We ran r²SCAN molecular dynamics on one impact of a neutral 5 eV Cl atom on NH2- and NH-containing a-Si3N4 in a rearranged atomic configuration (normal incidence, impact line 1.12 Å from a N atom 4.2 Å below the top and 0.41 Å from a Si atom 5.2 Å below the top, slab at 0 K) (remark: not checked against measurements; one trajectory, not a mean; a learned potential made the glass) and found that its energy along the normal that the reflected Cl lacks to escape is 0.43 eV and its lateral kinetic energy of the reflected Cl (as it comes clear) is 0.2 eV.